DFT results

[DFT (r2SCAN)] YMgPt2Ga2 (P-3m1, No. 164): colour CIELAB (L*) = 77, colour CIELAB (a*) = 4, colour CIELAB (b*) = 18, colour CIELAB (C*) = 19
[DFT (r2SCAN)] Sr3Pd4Al4 (Immm, No. 71): colour CIELAB (L*) = 77, colour CIELAB (a*) = 5, colour CIELAB (b*) = 5, colour CIELAB (C*) = 7